Computed values

Ti₇CrC₈ [Fm-3m, No. 225], double counting: fixed, bands: r2scan, kelvin: 600 | r2SCAN+DMFT at 600 K with a fixed double counting | DMFT magnetic-ion character of the band-edge states (lesser of the two edge values, 0 if there is no gap or a broad band defines it) 0.00 %
ZrSn₂Se₆ [R-3m, No. 166] | r2SCAN+rVV10 | volume 26.2 Å³ per atom
KRuO₃ [R-3, No. 148] | DFT (r2SCAN) | volume 14.6 Å³ per atom
Al₃C [P3, No. 143] | DFT (r2SCAN) | calculated density 2.85 g/cm^3 | energy relative to the most stable decomposition products 71 meV atom⁻¹ | crystal binding energy relative to isolated atoms 4.65 eV/atom | density of states at the Fermi level 0.19 per eV per atom
ordered Mg₀.₂₅Hg₀.₇₅O [P-1, No. 2] | r2SCAN+rVV10 | computed min. direct gap 1.84 eV
BaFe2GeSe6 [P1] | DFT (r2SCAN) | computed min. direct gap 1.16 eV
CrIr₂O₇ [P4/nmm, No. 129] | r2SCAN+rVV10 | computed E_g 0.00 eV
PdScAlTe5 [P-3m1] | r2SCAN+rVV10 | formation energy from the elements -0.70 eV/atom